intermetallic SrMgNiGa (space group R3m, #160), (11-20) facet, 4.2 Å slab
functional: SevenNet-l3i5 (machine-learned potential)
surface energy: 0.51 J/m²

Pd2Ag7 (space group P-31m), (10-10) surface, 17.0 Å film
functional: HSE06
remark: doubtful: it includes the strain energy of another functional's geometry
surface energy: 1.04 J/m²

titanium iridium germanide Ti3Ir2Ge3 (space group P-62m, #189), (10-10) facet, 6.1 Å slab
functional: LDA
remark: doubtful: it includes the strain energy of another functional's geometry
surface energy: 2.32 J/m²

strontium copper silicide SrCu3Si2 (space group P63/mmc, #194), (10-10) facet, 3.5 Å slab
functional: HSE06
remark: doubtful: it includes the strain energy of another functional's geometry
surface energy: 1.00 J/m²

intermetallic Ni2Ag2In5Bi (space group P3m1, #156), (11-20) facet, 4.5 Å slab
functional: HISS
remark: doubtful: it includes the strain energy of another functional's geometry
surface energy: 0.55 J/m²

lanthanum hydride La2H5 (space group I41/amd, #141), (110) facet, 9.7 Å slab
functional: PBEsol
surface energy: 0.92 J/m²

SrSc4Ni5 (space group P4/mmm), (110) surface, 4.5 Å film
functional: MACE-MPA-0 (machine-learned potential)
surface energy: 0.80 J/m²

manganese gallium germanide MnGaGe (space group I4/mmm, #139), (001) facet, 5.7 Å slab
functional: rVV10+SOC
remark: doubtful: it includes the strain energy of another functional's geometry
surface energy: 1.07 J/m²

SrCaGe (space group P4/nmm), (100) surface, 7.3 Å film
functional: MACE-MPA-0 (machine-learned potential)
surface energy: 0.56 J/m²

Ti5In4Ga (space group P4/mmm), (110) surface, 6.2 Å film
functional: r2SCAN
surface energy: 1.43 J/m²

Co2CaSi2N (space group I4/mmm, #139), (100) facet, 3.7 Å slab
functional: r²SCAN+rVV10
surface energy: 1.98 J/m²

intermetallic Mg3ScNi4 (space group P4/mmm, #123), (110) facet, 4.4 Å slab
functional: HSE06
remark: doubtful: it includes the strain energy of another functional's geometry
surface energy: 1.24 J/m²

intermetallic BaSc4Al5 (space group P4/mmm, #123), (101) facet, 13.6 Å slab
functional: PET-MAD-S 1.6 (machine-learned potential)
surface energy: 1.28 J/m²

intermetallic AgCu4 (space group C2/m, #12), (001) facet, 8.2 Å slab
functional: HSE06
remark: doubtful: it includes the strain energy of another functional's geometry
surface energy: 1.45 J/m²

intermetallic NiPtBi2 (space group P-3m1, #164), (11-20) facet, 4.3 Å slab
functional: N12
remark: doubtful: it includes the strain energy of another functional's geometry
surface energy: 0.50 J/m²

intermetallic VPt7 (space group I4/mmm, #139), (100) facet, 3.9 Å slab
functional: LDA
remark: doubtful: it includes the strain energy of another functional's geometry
surface energy: 2.80 J/m²

Ru2BaBP (space group I4mm, #107), (100) facet, 4.0 Å slab
functional: HSE06
remark: doubtful: it includes the strain energy of another functional's geometry
surface energy: 1.72 J/m²

SrRhO6I (space group P312), (11-20) surface, 5.2 Å film
functional: HISS+SOC
remark: doubtful: it includes the strain energy of another functional's geometry
surface energy: 1.24 J/m²

platinum tin sulfide PtSnS (space group Pca21, #29), (100) facet, 15.3 Å slab
functional: r2SCAN
surface energy: 1.15 J/m²

RuCu (space group P-6m2), (11-20) surface, 3.9 Å film
functional: PBEsol
surface energy: 2.51 J/m²

Nb2O3 (space group C2/c), (110) surface, 8.8 Å film
functional: HISS+SOC
remark: doubtful: it includes the strain energy of another functional's geometry
surface energy: 2.06 J/m²

yttrium nickel bromide Y6NiBr10 (space group P-1, #2), (010) facet, 8.1 Å slab
functional: HSE06
surface energy: 0.08 J/m²

magnesium tantalum nitride Mg2TaN3 (space group C2/c, #15), (110) facet, 14.9 Å slab
functional: r²SCAN+SOC
remark: doubtful: it includes the strain energy of another functional's geometry
surface energy: 1.61 J/m²

barium magnesium gold silicide Ba2MgAu6Si (space group R-3m, #166), (11-20) facet, 10.1 Å slab
functional: HSE06
remark: doubtful: it includes the strain energy of another functional's geometry
surface energy: 0.60 J/m²